crystal  symmetry  functional  bulk modulus B [GPa]
ZnTlAlS3Te  P1  PET-OMat-S (machine-learned potential)  34